Calculated properties

At the PET-MAD-S 1.6 (machine-learned potential) level, Mg$_{2}$Pb$_{2}$P$_{3}$As (space group C2) (keeping the Mg$_{2}$Sn$_{2}$P$_{3}$As lattice) shows a G$_{H}$ of 21.38 GPa, a Young's modulus (Voigt–Reuss–Hill average) of 57.80 GPa, a Poisson's ratio (Voigt–Reuss–Hill average) of 0.352, a v$_{L}$ (polycrystal) of 4.295 km s⁻¹, a transverse sound velocity v$_{t}$ of the polycrystalline aggregate of 2.053 km s⁻¹ and a θ$_{D}$ from the mean sound velocity of 232.6 K. According to PET-OMat-S (machine-learned potential), La2PAs (space group Imma) has a G$_{H}$ of 38.27 GPa, a Young's modulus (Voigt–Reuss–Hill average) of 96.60 GPa, a Γ-point frequency of the computational cell's topmost phonon branch of 242.5 cm^-1, a ΔE relative to the R$\bar{3}$m configuration of 2.829 meV per atom, a Poisson's ratio (Voigt–Reuss–Hill average) of 0.262 and a v$_{L}$ (polycrystal) of 4.625 km s⁻¹. According to PET-OMat-S (machine-learned potential), Y2RuCo3 (space group R-3m) has a G$_{H}$ of 34.04 GPa, a Young's modulus (Voigt–Reuss–Hill average) of 92.45 GPa, a single-crystal elastic constant C11 of 160.0 GPa, a single-crystal elastic constant C12 of 84.58 GPa, a single-crystal elastic constant C13 of 84.42 GPa and a single-crystal elastic constant C33 of 148.8 GPa. According to r²SCAN, silver hexafluorotantalate (space group P4$_{2}$/mcm) has a G$_{H}$ of 4.06 GPa, a Young's modulus (Voigt–Reuss–Hill average) of 11.79 GPa, a single-crystal elastic constant C11 of 54.69 GPa, a single-crystal elastic constant C12 of 38.24 GPa and a single-crystal elastic constant C13 of 32.30 GPa. At the r²SCAN level, hafnium nickel tin half-Heusler shows a G$_{H}$ of 86.52 GPa, a Young's modulus (Voigt–Reuss–Hill average) of 215.0 GPa, a single-crystal elastic constant C11 of 266.0 GPa, a single-crystal elastic constant C12 of 75.72 GPa and a single-crystal elastic constant C44 of 81.21 GPa. In the lab, HfNiSn (F-43m) shows a shear modulus of 65.9 GPa (half-Heusler, isotropic polycrystal, printed as c44, RUS) and a Young's modulus of 161.1 GPa (half-Heusler, polycrystal, hot-pressed, RUS). At the PET-OMat-S (machine-learned potential) level, CrHf$_{2}$NbN$_{4}$ (space group I$\bar{4}$m2) shows a G$_{H}$ of 103.7 GPa, a Young's modulus (Voigt–Reuss–Hill average) of 272.9 GPa, a single-crystal elastic constant C11 of 476.7 GPa, a single-crystal elastic constant C12 of 138.6 GPa, a single-crystal elastic constant C13 of 118.4 GPa and a single-crystal elastic constant C33 of 513.0 GPa. At the r2SCAN+D3(BJ) level, C16H22O8 (space group P-1) shows a G$_{H}$ of 5.86 GPa, a Young's modulus (Voigt–Reuss–Hill average) of 15.00 GPa and a Poisson's ratio (Voigt–Reuss–Hill average) of 0.280. According to PET-OMat-S (machine-learned potential), FeCo3Ni4 (space group Immm) has a G$_{H}$ of 88.61 GPa, a Young's modulus (Voigt–Reuss–Hill average) of 228.4 GPa, a Poisson's ratio (Voigt–Reuss–Hill average) of 0.289, a v$_{L}$ (polycrystal) of 5.789 km s⁻¹, a transverse sound velocity v$_{t}$ of the polycrystalline aggregate of 3.156 km s⁻¹ and a θ$_{D}$ from the mean sound velocity of 472.6 K. According to PET-OMat-S (machine-learned potential), Ti$_{5}$WRu$_{4}$ (space group P4/mmm) (keeping the V$_{5}$WRu$_{4}$ lattice) has a G$_{H}$ of 117.3 GPa, a Young's modulus (Voigt–Reuss–Hill average) of 308.7 GPa, a single-crystal elastic constant C11 of 460.5 GPa, a single-crystal elastic constant C12 of 190.5 GPa, a single-crystal elastic constant C13 of 182.8 GPa and a single-crystal elastic constant C33 of 484.5 GPa. At the LDA level, KBa$_{2}$O$_{6}$I (space group Fm$\bar{3}$m) shows a G$_{H}$ of 45.77 GPa, a Young's modulus (Voigt–Reuss–Hill average) of 118.7 GPa, a single-crystal elastic constant C11 of 216.9 GPa, a single-crystal elastic constant C12 of 37.75 GPa and a single-crystal elastic constant C44 of 28.17 GPa. At the r²SCAN level, Ga$_{2}$Si$_{2}$S$_{7}$ (space group C2/m) shows a G$_{H}$ of 21.70 GPa, a Young's modulus (Voigt–Reuss–Hill average) of 57.59 GPa, a Poisson's ratio (Voigt–Reuss–Hill average) of 0.327, a v$_{L}$ (polycrystal) of 5.375 km s⁻¹ and a transverse sound velocity v$_{t}$ of the polycrystalline aggregate of 2.727 km s⁻¹. According to PBEsol, LiHfCoGe (space group F$\bar{4}$3m) (keeping the LiHfIrGe lattice) has a G$_{H}$ of 55.13 GPa, a Young's modulus (Voigt–Reuss–Hill average) of 135.5 GPa, a single-crystal elastic constant C11 of 141.7 GPa, a single-crystal elastic constant C12 of 54.03 GPa and a single-crystal elastic constant C44 of 64.26 GPa. At the MACE-MPA-0+D3(BJ) (machine-learned potential) level, In$_{5}$Ga$_{3}$Te$_{4}$Se$_{4}$ (space group P3m1) shows a G$_{H}$ of 12.80 GPa, a Young's modulus (Voigt–Reuss–Hill average) of 32.78 GPa, a single-crystal elastic constant C11 of 56.23 GPa, a single-crystal elastic constant C12 of 19.61 GPa, a single-crystal elastic constant C13 of 11.58 GPa and a single-crystal elastic constant C33 of 34.74 GPa. According to PET-OMat-S (machine-learned potential), MgIrNiIn (space group F$\bar{4}$3m) has a G$_{H}$ of 26.14 GPa, a Young's modulus (Voigt–Reuss–Hill average) of 73.66 GPa, a single-crystal elastic constant C11 of 136.3 GPa, a single-crystal elastic constant C12 of 134.7 GPa, a single-crystal elastic constant C44 of 83.30 GPa and a Poisson's ratio (Voigt–Reuss–Hill average) of 0.409. At the LDA level, Pb3SSe2 (space group P-3m1) shows a G$_{H}$ of 35.43 GPa, a Young's modulus (Voigt–Reuss–Hill average) of 88.82 GPa, a single-crystal elastic constant C11 of 105.3 GPa, a single-crystal elastic constant C12 of 29.57 GPa and a single-crystal elastic constant C13 of 45.72 GPa. At the PET-OMat-S (machine-learned potential) level, Pd$_{7}$Cu (space group Fmmm) shows a G$_{H}$ of 37.64 GPa, a Young's modulus (Voigt–Reuss–Hill average) of 104.5 GPa, a Poisson's ratio (Voigt–Reuss–Hill average) of 0.388, a v$_{L}$ (polycrystal) of 4.269 km s⁻¹, a transverse sound velocity v$_{t}$ of the polycrystalline aggregate of 1.829 km s⁻¹ and a θ$_{D}$ from the mean sound velocity of 250.0 K.